With PET-OMAD-S (machine-learned potential), we obtain for As6LaY5 (space group C2/m) an atomic volume of 24.6 A^3/atom.
Calculations on Ba2Cl2PTl (space group P-6m2) with r2SCAN yield an atomic volume of 34.8 A^3/atom.
With MS-PBEl, we obtain for As2CuNb6 (space group P-62m) an atomic volume of 16.6 A^3/atom.
With r2SCAN, we obtain for Ag3Au4La2 (space group Fmmm) an atomic volume of 21.6 A^3/atom.
With PET-OMAD-S (machine-learned potential), we obtain for Ba3Mo2O9 (space group R-3c) an atomic volume of 14.4 A^3/atom.
Calculations on SrMg2P2O8 (space group P-3) with PBEsol yield an atomic volume of 14.3 A^3/atom.
Calculations on C4HfNb2V (space group I4/mmm) with MACE-MPA-0 (machine-learned potential) yield an atomic volume of 11.1 A^3/atom.
Calculations on TeTi3 (space group Pm-3n) with r2SCAN yield an atomic volume of 17.4 A^3/atom.